DFT results

Crystal & Case & Theory & Remark & Result \\
\hline
the reaction SiClF2* → SiF2* + Cl* on Si-terminated tetragonal WSi2(112) & - & harmonic transition-state theory on rev-vdW-DF2 & this method missed its lab check on barriers; the saddle has no imaginary mode on a rigid slab; the surface itself rearranges & log10 of the rate constant of the forward reaction in s⁻¹ at 200 °C 10.2; log10 of the rate constant of the forward reaction in s⁻¹ at 300 °C 10.6; log10 of the rate constant of the forward reaction in s⁻¹ at 400 °C 10.8; 300 °C reverse rate constant per site at unit coverages, log10(k/s⁻¹) 8.6 \\
the reaction Mo(NH3)* → Mo* + NH3* on Mo/N-terminated β-Mo2N(001) & - & harmonic transition-state theory on r2SCAN+rVV10//rev-vdW-DF2 & the same calculation in rev-vdW-DF2 missed its lab check on barriers & log10 of the rate constant of the forward reaction in s⁻¹ at 200 °C 4.5; log10 of the rate constant of the forward reaction in s⁻¹ at 300 °C 5.9; log10 of the rate constant of the forward reaction in s⁻¹ at 400 °C 6.8 \\
C2H5* → CH3CH* + H* on Mo(321) & - & harmonic transition-state theory on optB88-vdW//rev-vdW-DF2 & the same calculation in rev-vdW-DF2 missed its lab check on barriers & log10 of the rate constant of the forward reaction in s⁻¹ at 200 °C 4.4; log10 of the rate constant of the forward reaction in s⁻¹ at 300 °C 5.9; log10 of the rate constant of the forward reaction in s⁻¹ at 400 °C 6.9; 300 °C reverse rate constant per site at unit coverages, log10(k/s⁻¹) 4.9 \\
CH3NC* → CH2NC* + H* on Ru(0001) & - & harmonic transition-state theory on optB88-vdW//rev-vdW-DF2 & the same calculation in rev-vdW-DF2 missed its lab check on barriers & log10 of the rate constant of the forward reaction in s⁻¹ at 200 °C 5.1; log10 of the rate constant of the forward reaction in s⁻¹ at 300 °C 6.4; log10 of the rate constant of the forward reaction in s⁻¹ at 400 °C 7.3; 300 °C reverse rate constant per site at unit coverages, log10(k/s⁻¹) 6.4 \\
the reaction CH3NH* → CH2NH* + H* on Al/Ir-terminated IrAl(110) & - & harmonic transition-state theory on RPBE//rev-vdW-DF2 & - & log10 of the rate constant of the forward reaction in s⁻¹ at 200 °C 5.4; log10 of the rate constant of the forward reaction in s⁻¹ at 300 °C 6.6; log10 of the rate constant of the forward reaction in s⁻¹ at 400 °C 7.5; 300 °C reverse rate constant per site at unit coverages, log10(k/s⁻¹) 4.9 \\
reaction Ir(EtCp)(chd)* → Ir(cyclo[C(CHCH3)CHCHCHCH])(chd)* + H* on Ir(111) precovered with 5.0 O per nm² & 1.61 nm² cell, chd: 1,3-cyclohexadiene & harmonic transition-state theory on r2SCAN+rVV10//rev-vdW-DF2 & the same calculation in rev-vdW-DF2 missed its lab check on clean surfaces' barriers; an adsorbed state may be short-lived; may be too fast, as any rise to the separated fragments isn't counted & log10 of the rate constant of the forward reaction in s⁻¹ at 200 °C 8.8; log10 of the rate constant of the forward reaction in s⁻¹ at 300 °C 9.4; log10 of the rate constant of the forward reaction in s⁻¹ at 400 °C 9.9 \\
CHNH* → HCN* + H* on Si-terminated TiSi(210) (b < c < a) & - & harmonic transition-state theory on r2SCAN+rVV10//rev-vdW-DF2 & the same calculation in rev-vdW-DF2 missed its lab check on barriers & log10 of the rate constant of the forward reaction in s⁻¹ at 200 °C 1.0; log10 of the rate constant of the forward reaction in s⁻¹ at 300 °C 3.1; log10 of the rate constant of the forward reaction in s⁻¹ at 400 °C 4.7; 300 °C reverse rate constant per site at unit coverages, log10(k/s⁻¹) 2.3 \\
reaction Rh(CH2CHCH2)(CH2CHCH)* → Rh(CH2CHCH2)* + CH2CHCH* on Si-terminated MnP-type RhSi(011) (axes b < a < c) & - & harmonic transition-state theory on optB88-vdW//rev-vdW-DF2 & the same calculation in rev-vdW-DF2 missed its lab check on barriers; the saddle has no imaginary mode on a rigid slab; the barrier may be too low, as DFT didn't follow the whole path & log10 of the rate constant of the forward reaction in s⁻¹ at 200 °C 9.0; log10 of the rate constant of the forward reaction in s⁻¹ at 300 °C 9.8; log10 of the rate constant of the forward reaction in s⁻¹ at 400 °C 10.3; 300 °C reverse rate constant per site at unit coverages, log10(k/s⁻¹) 6.7 \\
reaction Ni(CH2CHCH2)(Cp)* + H* → Ni(CH2CHCH2)* + CpH* on Ni/Si-terminated NiSi(010) (axes b < a < c) & - & harmonic transition-state theory on rev-vdW-DF2 & this method missed its lab check on barriers; the path may rise further; only an estimate, as no saddle converged & log10(kf/s⁻¹) at 200 °C, per site at unit coverages 4.8; log10(kf/s⁻¹) at 300 °C, per site at unit coverages 6.1; log10(kf/s⁻¹) at 400 °C, per site at unit coverages 7.0; 300 °C reverse rate constant per site at unit coverages, log10(k/s⁻¹) -11.9 \\
reaction CNH* → NH* + C* on Si-terminated C54-TiSi2(111) & - & harmonic transition-state theory on optB88-vdW//rev-vdW-DF2 & the same calculation in rev-vdW-DF2 missed its lab check on barriers; the surface itself rearranges & log10 of the rate constant of the forward reaction in s⁻¹ at 200 °C 7.7; log10 of the rate constant of the forward reaction in s⁻¹ at 300 °C 8.7; log10 of the rate constant of the forward reaction in s⁻¹ at 400 °C 9.4; 300 °C reverse rate constant per site at unit coverages, log10(k/s⁻¹) -1.3 \\
SiF3N(CH3)2* → N(CH3)2* + SiF3* on Si-terminated IrSi(011) (lattice parameters b < a < c) & - & harmonic transition-state theory on optB88-vdW//rev-vdW-DF2 & the same calculation in rev-vdW-DF2 missed its lab check on barriers & log10 of the rate constant of the forward reaction in s⁻¹ at 200 °C 9.3; log10 of the rate constant of the forward reaction in s⁻¹ at 300 °C 9.8; log10 of the rate constant of the forward reaction in s⁻¹ at 400 °C 10.1; 300 °C reverse rate constant per site at unit coverages, log10(k/s⁻¹) 1.2; log10 of the reaction probability per gas-surface collision at 300 °C -0.4 \\
the reaction NH* → H* + N* on Sc/Si-terminated ScSi(010) (axes c < a < b) & - & harmonic transition-state theory on rev-vdW-DF2 & this method missed its lab check on barriers; the program warned about an electronic state & log10 of the rate constant of the forward reaction in s⁻¹ at 200 °C 1.0; log10 of the rate constant of the forward reaction in s⁻¹ at 300 °C 3.2; log10 of the rate constant of the forward reaction in s⁻¹ at 400 °C 4.7 \\
dissociation of adsorbed SiH3SiH2SiH2 into adsorbed SiH2SiH2 and adsorbed SiH3 on the Ru/Si-terminated (110) surface of CsCl-type RuSi & - & harmonic transition-state theory on r2SCAN+rVV10//rev-vdW-DF2 & the same calculation in rev-vdW-DF2 missed its lab check on barriers; an adsorbate has partly split; the saddle has no imaginary mode on a rigid slab; an earlier saddle may be higher; further bonds break past the saddle & log10 of the rate constant of the forward reaction in s⁻¹ at 200 °C 1.4; log10 of the rate constant of the forward reaction in s⁻¹ at 300 °C 3.3; log10 of the rate constant of the forward reaction in s⁻¹ at 400 °C 4.7 \\
dissociation of adsorbed SiBrCl2 into SiCl2* and Br* on Si-terminated NbSi2(10-12) & - & harmonic transition-state theory on RPBE//rev-vdW-DF2 & - & log10 of the rate constant of the forward reaction in s⁻¹ at 200 °C 10.9; log10 of the rate constant of the forward reaction in s⁻¹ at 300 °C 11.2; log10 of the rate constant of the forward reaction in s⁻¹ at 400 °C 11.4; 300 °C reverse rate constant per site at unit coverages, log10(k/s⁻¹) 7.0 \\
CCHCHCHC* → CCHCHCC* + H* on Cu(111) & - & harmonic transition-state theory on RPBE//rev-vdW-DF2 & a much lower path may exist & log10 of the rate constant of the forward reaction in s⁻¹ at 200 °C -5.1; log10 of the rate constant of the forward reaction in s⁻¹ at 300 °C -1.8; log10 of the rate constant of the forward reaction in s⁻¹ at 400 °C 0.5; 300 °C reverse rate constant per site at unit coverages, log10(k/s⁻¹) 3.1 \\
cleavage of iodine from surface-bound SiFI, with SiF and I both staying adsorbed, on tetragonal MoSi2(112) terminated by silicon & - & harmonic transition-state theory on optB88-vdW//rev-vdW-DF2 & the same calculation in rev-vdW-DF2 missed its lab check on barriers & log10 of the rate constant of the forward reaction in s⁻¹ at 200 °C 11.5; log10 of the rate constant of the forward reaction in s⁻¹ at 300 °C 11.7; log10 of the rate constant of the forward reaction in s⁻¹ at 400 °C 11.8 \\
the reaction SiH3SiH2* → SiH3* + SiH2* on W(110) & - & harmonic transition-state theory on RPBE//rev-vdW-DF2 & an adsorbate has partly split; the path may rise further; the barrier may be far too high, as the path may not begin at the reactant's lowest pose; only an estimate, as no saddle converged; further bonds break past the saddle & log10 of the rate constant of the forward reaction in s⁻¹ at 200 °C -8.4; log10 of the rate constant of the forward reaction in s⁻¹ at 300 °C -4.5; log10 of the rate constant of the forward reaction in s⁻¹ at 400 °C -1.7 \\
reaction HCl* + O* → OH* + Cl* on Al-terminated θ-CuAl2(001) & - & harmonic transition-state theory on optB88-vdW//rev-vdW-DF2 & the same calculation in rev-vdW-DF2 missed its lab check on barriers; no saddle, as the path falls straight to the products & log10(kf/s⁻¹) at 200 °C, per site at unit coverages 12.7; log10(kf/s⁻¹) at 300 °C, per site at unit coverages 12.6; log10(kf/s⁻¹) at 400 °C, per site at unit coverages 12.5 \\
CH3CHCHC(CH3)O(a) → CH3CCHC(CH3)O(a) + H(a) on CoSi(100)-Co/Si & - & harmonic transition-state theory on RPBE//rev-vdW-DF2 & - & log10 of the rate constant of the forward reaction in s⁻¹ at 200 °C 4.8; log10 of the rate constant of the forward reaction in s⁻¹ at 300 °C 6.1; log10 of the rate constant of the forward reaction in s⁻¹ at 400 °C 7.1; 300 °C reverse rate constant per site at unit coverages, log10(k/s⁻¹) 13.1; log10 of the reaction probability per gas-surface collision at 300 °C -7.5 \\
SiHCl2* → SiHCl* + Cl* on Rh(211) & - & harmonic transition-state theory on RPBE//rev-vdW-DF2 & - & log10 of the rate constant of the forward reaction in s⁻¹ at 200 °C 12.2; log10 of the rate constant of the forward reaction in s⁻¹ at 300 °C 12.2; log10 of the rate constant of the forward reaction in s⁻¹ at 400 °C 12.2; 300 °C reverse rate constant per site at unit coverages, log10(k/s⁻¹) 5.3 \\
reaction TiCpCl3* → TiCpCl2* + Cl* on Al-terminated Al3Ti(110) & - & harmonic transition-state theory on r2SCAN+rVV10//rev-vdW-DF2 & the same calculation in rev-vdW-DF2 missed its lab check on barriers; may include the slab's own magnetism & log10 of the rate constant of the forward reaction in s⁻¹ at 200 °C 7.8; log10 of the rate constant of the forward reaction in s⁻¹ at 300 °C 8.6; log10 of the rate constant of the forward reaction in s⁻¹ at 400 °C 9.1; 300 °C reverse rate constant per site at unit coverages, log10(k/s⁻¹) 1.7; log10 of the reaction probability per gas-surface collision at 300 °C 0.0 \\
reaction SiH3Cl* → SiH2Cl* + H* on Si-terminated CoSi2(111) precovered with 5.4 SiCl per nm² & slab cell with a surface area of 1.12 nm² & harmonic transition-state theory on RPBE//rev-vdW-DF2 & DFT didn't follow the whole path; the reactant is unbound in this method, so this means little & log10 of the rate constant of the forward reaction in s⁻¹ at 200 °C 2.1; log10 of the rate constant of the forward reaction in s⁻¹ at 300 °C 3.6; log10 of the rate constant of the forward reaction in s⁻¹ at 400 °C 4.8 \\
reaction Ta((CH3)3CN)(N(CH3)2)2* → Ta(N(CH3)2)2* + (CH3)3CN* on Al-terminated Al3Ta(110) & - & harmonic transition-state theory on rev-vdW-DF2 & this method missed its lab check on barriers; the saddle has no imaginary mode on a rigid slab & log10 of the rate constant of the forward reaction in s⁻¹ at 200 °C -1.1; log10 of the rate constant of the forward reaction in s⁻¹ at 300 °C 1.2; log10 of the rate constant of the forward reaction in s⁻¹ at 400 °C 2.8; 300 °C reverse rate constant per site at unit coverages, log10(k/s⁻¹) 3.4 \\
scission of surface-bound Ti(NH)F into surface-bound TiF and NH on the N/Ti termination of TiN(100) & - & harmonic transition-state theory on RPBE//rev-vdW-DF2 & - & log10 of the rate constant of the forward reaction in s⁻¹ at 200 °C -14.5; log10 of the rate constant of the forward reaction in s⁻¹ at 300 °C -9.7; log10 of the rate constant of the forward reaction in s⁻¹ at 400 °C -6.3; 300 °C reverse rate constant per site at unit coverages, log10(k/s⁻¹) 7.4 \\